Simulation summary

With r²SCAN+rVV10, we obtain for a W(110)/m-Hf$_{0.5}$Zr$_{0.5}$O$_{2}$(001) (P21/c)/W(110) capacitor under short-circuit boundary conditions (8 cation planes thick, ordered alloy, clamped to the polar phase's lattice, twofold axis a along the polar phase's long axis, bcc W strained to fit the film, abrupt single-domain model, at the wider of its two interfaces) (remark: not checked against measurements; the film reconstructed here) a 2D density of Zr(film)···W(electrode) close contacts of 13.9 per nm², a d$_{min}$(Zr_film–W_electrode) of 2.99 Å and an average Zr(film)–W(electrode) contact distance of 3.48 Å.